At the PBE level, a rutile tungsten dioxide(001) slab (t_film = 5.4 Å) shows a calculated electronic band gap of 0.00 eV.
At the PBE level, a Hf substitutional on Ti in Mg2TiGeO6 (R3, No. 146) (on 1 of 4 sublattice sites) (remark: doubtful: it includes the strain energy of another functional's geometry) shows an energy of substitution of -0.72 eV.
According to PBE, a Mn substitutional on Cu in InCu3O2 (R-3m, No. 166) (on 1 of 12 sublattice sites) has a cell parameter a of 5.957 Å, a c of 9.844 Å, an avg. dopant–NN distance (2 neighbors) of 1.885 Å and a change in average atomic volume of 0.654 %.
According to HSE03, a free-standing 2D crystal of ordered Sn0.5Ge0.5SSe (P2/m, No. 10) (1-layer-thick film) has an EA of 5.47 eV.
According to PBEsol, PtPdGeSi (Pmn21) has an electronic DOS in a window of about ±0.2 eV centered on the Fermi energy of 0.270 states/eV per atom.
According to r²SCAN, a neutral Al antisite on the Ag site (site 3 of 4) in AgAl (Pm, No. 6) (32-atom supercell) has an electronic DOS in a window of about ±0.4 eV centered on the Fermi energy of 0.300 states/eV per atom.
At the rSCAN level, a N substitutional on C (site 2 of 3) in 6H-silicon carbide (doped with 16.7% nitrogen) shows a calculated HOMO-LUMO gap of 0.000 eV.
At the PBEsol level, CoNi3 (I4/mmm, No. 139) shows a cell parameter a of 3.452 Å and a c of 6.959 Å.
At the PET-OMat-S (machine-learned potential) level, a (001)-oriented surface of insizwaite (platinum dibismuthide) (t_film = 3.4 Å) shows a surface energy of 0.53 J/m^2.
According to PBE, gallium telluride (GaTe) (I4/mcm, No. 140) has a maximum phonon frequency at Γ (simulation cell) of 218.8 cm⁻¹.
According to r²SCAN, a NbWCN(11-20) slab (P3m1, No. 156) (t_film = 8.7 Å) has an electronic DOS in a window of about ±0.2 eV centered on the Fermi energy of 0.488 states/eV per atom.
At the PBEsol level, La3FeO6 (R3) shows a maximum local spin moment of 3.753 Bohr magnetons.